| Crystal | Symmetry | Theory | Long-wavelength refractive index | ε∞ | Refractive index at 589 nm | Static electronic birefringence | Birefringence at 589 nm | Energy at which direct absorption first reaches 1 per micrometre [eV] |
|---|---|---|---|---|---|---|---|---|
| C12H14N2O4Zn | P-1, No. 2 | r2SCAN+rVV10 shifted to the HSE06 gap | 1.86 | 3.45 | 2.06 | 0.649 | 1.051 | 2.57 |